Simulation summary

Crystal  Space group  Theory  Remark  m_e* [m_0]
Cs₂PbCl₂Br₂  I4/mmm  DFT (LDA)  -  0.32
SrCaZn₂Cl₈  I4̄  r2SCAN+D3(BJ)-ATM  -  0.43
zinc germanium nitride  R3̄m  GLLB-SC  -  0.35
ZnAl₂Se₃Te  P1  DFT-PBEsol  -  0.19
Rb₃KNa₄S₄  I4mm  AM05  -  0.29
BaCaCO3F2  P63/mmc  DFT-r2SCAN  -  1.09
LuAgOSe  P4/nmm  DFT-PBEsol  -  0.15
Bi3AsS2Se4  Cm  r2SCAN+D3(BJ)  -  0.28
CdAl₄Sb₄S  R3m  r2SCAN+rVV10  -  0.17
Ba2ZrPdO6  Fm-3m  DFT-r2SCAN  doubtful  0.38
CsZnSbBr5Cl  P1  DFT-r2SCAN  doubtful  1.15
Cd₃Al₂Te₆  R3  r2SCAN+D4  -  0.17
RbCs2P  Fm-3m  DFT-r2SCAN  -  0.21
K₂H₂Te  C2/c  PBEsol+SOC  doubtful  0.48
Ba2AlAsO6  Fm-3m  DFT (LDA)  doubtful: the gap is so narrow that the bands may be inverted  0.13
Al4PAs2Sb  I-4  DFT-PBEsol  doubtful  0.28